DFT results

[PBEsol (partly with r2SCAN force constants) + T-matrix and Boltzmann transport] ZnInGaO4 [R3m], Ta on Ga's site, ordered model, charge +2, no free-carrier scattering, 1e20 defects/cm³ (remark: the same calculation in r2SCAN missed its lab check on dopants that give free carriers; the real, disordered material conducts heat much less well): mean inverse phonon lifetime at 0.5 THz from the defect mass difference alone = 0.016 ns⁻¹, mean inverse phonon lifetime at 1 THz from the defect mass difference alone = 0.29 ns⁻¹, mean inverse phonon lifetime at 1.5 THz from the defect mass difference alone = 1.9 ns⁻¹, mean inverse phonon lifetime at 2 THz from the defect mass difference alone = 7.8 ns⁻¹, mean inverse phonon lifetime at 3 THz from the defect mass difference alone = 22 ns⁻¹, mean inverse phonon lifetime at 4 THz from the defect mass difference alone = 41 ns⁻¹
[r2SCAN+rVV10] amorphous SiO₂ surface bearing 4.1 OH groups per nm², full inhibitor layer of phenol (bound by phenol + OH* → C6H5O* + H2O), in-plane cell area 1.45 nm², areal density of 4.1 molecules/nm² (remark: one patch of a glass that a learned potential made; the slab has a lower form; this layer may not form): E_HOMO − E_vac of the slab = -5.48 eV, conduction-band edge of the slab with respect to the vacuum level = -1.27 eV